First-principles data

Q: What does r2SCAN+D3(BJ) give for C5H7N3O3 [P21/c]?
A: The distance from hydrogen to the furthest atom in its first coordination sphere is 1.090 Å.

Task: estimate the rigid-ion Morse (force field) result for strontium zirconium oxide (Sr₂Zr₃O₈) [C2/m].
Answer: cell volume per atom 15.9 Å^3/atom

Task: estimate the SCAN result for titanium platinum nickel germanide (Ti₂PtNiGe₂) [R3m].
Answer: cell volume per atom 15.9 Å^3/atom

Q: What does r2SCAN meta-GGA give for strontium palladium oxide (SrPdO₃) [P6₃/mmc]?
A: The enthalpy of formation is -1.57 eV atom⁻¹.